First-principles data

According to PBEsol ΔSCF on r²SCAN+rVV10 geometries, a C atom (in C4H10Al; bonded to 3 H and C; one of 2 alike) of the adsorbed product of the step O-H* + AlEt3 → O-AlEt2* + C2H6 on hydroxylated monoclinic ZrO2(001), with 7.5 bridging OH per nm² (coverage 0.93 per nm²) (remark: its lab check passed, but had no case like this; the product may have lower forms) has a binding energy E_b of the carbon 1s level with respect to the vacuum level of the surface without adsorbates (calibrated to one measured line) of 289.17 eV. At the PBEsol ΔSCF on r²SCAN+rVV10 geometries level, a C atom (in C4H12NO3Si; bonded to 3 H and C; C-C 1.51 Å) of the adsorbed product of the step O-SiH2(NEt2)* + O3 → O-SiH2(NEtCHMe-OOOH)* (earlier: SiH2(NEt2)2 binds at O-H and loses NEt2 as HNEt2) on α-cristobalite SiO₂(101) surface with 4.9 single silanol groups per nm² (coverage 0.61 per nm²) (remark: its lab check passed, but had no case like this; the product may have lower forms) shows a binding energy E_b of the carbon 1s level with respect to the vacuum level of the surface without adsorbates (calibrated to one measured line) of 290.81 eV.